Ta4FeP (P4/mcc) by HSE06 → electronic DOS in a window of about ±0.4 eV centered on the Fermi energy 0.542 states/eV per atom
Ta<sub>4</sub>NbW<sub>11</sub> (P-4m2), Hf<sub>W</sub> defect (site 2 of 7), 4.55% Hf doping by PBEsol → electronic DOS in a window of about ±0.4 eV centered on the Fermi energy 0.529 states/eV per atom
dicalcium cuprate (Ca<sub>2</sub>CuO<sub>3</sub>) (Immm) by HSE12s → electronic DOS in a window of about ±0.4 eV centered on the Fermi energy 0.099 states/eV per atom
La2AgIr3Ge4 (C222) by vdW-DF-C09 → electronic DOS in a window of about ±0.4 eV centered on the Fermi energy 0.600 states/eV per atom